crystal  symmetry  method  result  experiment
SrIrSi2As  I4mm  DFT-r2SCAN  crystal density 7.20 g/cm³; atomisation energy per atom 4.95 eV per atom; DOS at E_F 0.27 per eV per atom  -
L10 iron platinum  -  DFT-PBE  crystal density 14.86 g/cm³; decomposition energy (negative if stable) -51 meV atom⁻¹; atomisation energy per atom 5.46 eV per atom; DOS at E_F 0.66 per eV per atom  FePt (tetraferroplatinum, tetragonal, P4/mmm): density 15.16 g/cm³